Calculations on Sr2RuNbO6 (space group I4/m, no. 87) ((001)-plane biaxial strain: -3%) with SevenNet-l3i5 (machine-learned potential) yield an energy relative to the unstrained structure of 19.21 meV per atom and a mean in-plane stress (negative in compression) of -7.870 GPa.